First-principles data

[ωB97X-D3(BJ)] gas-phase ligand exchange between Ti(N(CH₃)₂)4 and SiH₄ yielding Ti(N(CH₃)₂)3(SiH₃) and HN(CH₃)₂: r(Ti–N) of the reacting bond in the first reactant = 1.90 Å, Mayer's bond order for the reacting titanium-nitrogen bond in the first-listed reactant = 0.96, Hirshfeld charge q_Ti in reactant 1 = 0.51 e, H–Si bond length (reacting bond, second reactant) = 1.48 Å, Mayer bond order (MBO) of the reactive H–Si bond in the second reactant = 0.96
[r²SCAN] copper (Fm3̄m), Ti-N pair (Ti on Cu's site and interstitial N), 108 atoms in the defect-free supercell: pair separation r(Ti–N) for the most stable structure identified = 1.83 Å